LaTa<sub>2</sub>Ru<sub>3</sub> in P4/mmm / PET-OMAD-S (machine-learned potential) / formation energy per atom: -0.37 eV/atom
H<sub>6</sub>Cd<sub>2</sub>SeSBr<sub>6</sub> in P1 / MACE-MPA-0+D3(BJ) (machine-learned potential) / formation energy per atom: -0.61 eV/atom
W<sub>2</sub>SnS<sub>5</sub>Te in Cm / MS-PBEl (remark: doubtful: it includes the strain energy of another functional's geometry) / formation energy per atom: -0.29 eV/atom
Cr<sub>2</sub>Co<sub>3</sub>Ni<sub>3</sub> in Fmmm / PET-OMat-S (machine-learned potential) / formation energy per atom: 0.04 eV/atom
Ir<sub>4</sub>CuAlGa<sub>2</sub> in Amm2 / DFT-PBEsol / formation energy per atom: -0.43 eV/atom
Hf3TiTa4Cr4 in P2/m / SevenNet-0 (machine-learned potential) / formation energy per atom: 0.17 eV/atom
Ba<sub>3</sub>Sr<sub>3</sub>Ge<sub>2</sub>O<sub>2</sub> in R-3m / DFT-r2SCAN / formation energy per atom: -1.53 eV/atom
Sr<sub>4</sub>Au<sub>4</sub>BiSb in P4/m / SOGGA / formation energy per atom: -0.68 eV/atom
ZrOs<sub>3</sub>B<sub>2</sub> in P6/mmm / RPA@PBEsol (remark: doubtful: it includes the strain energy of another functional's geometry) / formation energy per atom: -0.31 eV/atom
Ag<sub>2</sub>ClI in I-42d / PBEsol+D3(BJ) (remark: doubtful: it relaxed to a cell whose proportions differ from the given one's by over 8%) / formation energy per atom: -0.38 eV/atom
Pd<sub>4</sub>Bi<sub>4</sub>Te<sub>3</sub>Se in R3 / SCAN (remark: doubtful: it includes the strain energy of another functional's geometry) / formation energy per atom: -0.35 eV/atom
Zr<sub>2</sub>Sn<sub>3</sub>S<sub>7</sub>Se<sub>3</sub> in Cm / DFT (LDA) (remark: doubtful: it includes the strain energy of another functional's geometry) / formation energy per atom: -0.87 eV/atom